Simulation summary

DFT (r2SCAN) predicts that Nb2V2CoNi (space group Amm2) has a compression modulus of 196 GPa.